Calculated properties

According to r²SCAN, Ga on Ti's site at the top of the slip by 1/3[-12-10] on (10-10) in Ti [P63/mmc] (remark: this method probably overstates the magnetism) has a distance from Ga to its nearest atom (on the site nearest the fault plane) of 2.747 Å and a distance from Ga to its nearest atom (far from the fault) of 2.825 Å.